Calculated properties

| crystal | space group | system | theory | result |
|---|---|---|---|---|
| GaInAsP | No. 25 | - | r2SCAN+rVV10 | E$_{f}$ -0.39 eV atom⁻¹ |
| ζ-Fe2N-type W$_{2}$C | - | interstitial N atom (N$_{i}$) | r2SCAN meta-GGA | binding energy of an extra nitrogen atom to the host lattice -1.29 eV; relaxation volume of one N interstitial 4.0 Å^3; total magnetic moment of the cell with one extra N atom relative to the pristine cell 0.00 μB |
| NiCuSb2 | P-3m1 | (01-12) surface, no spin | r2SCAN meta-GGA | vacuum work function 4.64 eV |
| InBi$_{2}$O$_{6}$ | No. 150 | - | r2SCAN+rVV10 | density ρ 8.53 g/cm3; energy above the lowest-energy combination of other phases 66 meV atom⁻¹; energy of cohesion 4.01 eV atom⁻¹; DOS(E$_{F}$) 0.20 per eV per atom |